Calculated properties

At the r²SCAN on r²SCAN+rVV10 geometries level, a surface Zr atom (bonded to 6 O, and to O of the adsorbate; 1.7 Å below the adsorbate-free surface's top heavy atom) beside reacted BuPO3H2 (split into C4H10O3P (on Zr) and H (on O)) on (-111)-oriented monoclinic ZrO2 after surface hydroxylation (4.5 × 10¹⁴ OH/cm² in bridging sites) (surface concentration Γ = 0.75 nm⁻²) (remark: other products may be lower) shows a ground-state QTAIM charge of Zr of 2.67 e and a Zr Bader charge (core-hole state, incl. hole charge) of 2.72 e.